Calculated properties

At the PET-OMat-S (machine-learned potential) level, Mg₂AlVO₆ [Cc, monoclinic] shows a G_VRH of 48.80 GPa, a Young's modulus (Voigt–Reuss–Hill average) of 126.6 GPa, a polycrystalline Poisson's ratio ν (Hill average) of 0.297, a longitudinal wave velocity of the polycrystalline aggregate of 7.347 km/s, a S-wave velocity of the polycrystalline material of 3.945 km/s and a Debye characteristic temperature from elastic data of 576.3 K. At the PET-OMat-S (machine-learned potential) level, MnFePt₂ [I4̄m2, tetragonal] (remark: not the ground state) shows a G_VRH of 105.5 GPa, a Young's modulus (Voigt–Reuss–Hill average) of 283.1 GPa, a c11 of 373.7 GPa, a c12 of 286.6 GPa, a c13 of 240.0 GPa and a c33 of 403.1 GPa. At the LDA level, ScCu₂GaO₄ [P3̄m1, trigonal] shows a G_VRH of 54.19 GPa, a Young's modulus (Voigt–Reuss–Hill average) of 146.4 GPa, a c11 of 230.1 GPa, a c12 of 82.82 GPa and a c13 of 116.5 GPa. According to MACE-MPA-0 (machine-learned potential), Al₃P₂As [Imm2, orthorhombic] has a G_VRH of 42.36 GPa, a Young's modulus (Voigt–Reuss–Hill average) of 110.4 GPa, a polycrystalline Poisson's ratio ν (Hill average) of 0.303, an empirical Vickers hardness estimate of 6.396 GPa, a longitudinal wave velocity of the polycrystalline aggregate of 7.314 km/s and a S-wave velocity of the polycrystalline material of 3.887 km/s. According to PET-OMAD-S (machine-learned potential), NaLiSc₂Se₄ [P4/mmm, tetragonal] has a G_VRH of 37.72 GPa, a Young's modulus (Voigt–Reuss–Hill average) of 93.90 GPa, a c11 of 122.1 GPa, a c12 of 21.47 GPa, a c13 of 22.71 GPa and a c33 of 182.3 GPa. According to PET-OMat-S+D3(BJ) (machine-learned potential), layered hexagonal scandium nitride (initial symmetry P63/mmc) has a G_VRH of 74.82 GPa, a Young's modulus (Voigt–Reuss–Hill average) of 194.9 GPa, a c11 of 229.2 GPa, a c12 of 164.1 GPa, a c13 of 83.95 GPa and a c33 of 363.7 GPa. At the SevenNet-l3i5 (machine-learned potential) level, LiBiO3 [R32] shows a G_VRH of 43.83 GPa, a Young's modulus (Voigt–Reuss–Hill average) of 113.0 GPa, a maximum zone-centre phonon frequency ω_max of the modelled cell of 611.0 cm⁻¹ and a relative energy vs. R3c ordering of 0.787 meV/atom. In experiments on AlN (P63mc), the shear modulus is 131 GPa and the Poisson's ratio is 0.25 (ceramic, 298 K). In experiments on AlN (hexagonal, P63mc), the Young's modulus is 350 GPa (ceramic, approximate). According to PET-OMAD-S+D3(BJ) (machine-learned potential), zincblende aluminum nitride has a G_VRH of 115.4 GPa, a Young's modulus (Voigt–Reuss–Hill average) of 290.7 GPa, a c11 of 289.1 GPa, a c12 of 157.4 GPa, a c44 of 168.0 GPa and a polycrystalline Poisson's ratio ν (Hill average) of 0.259.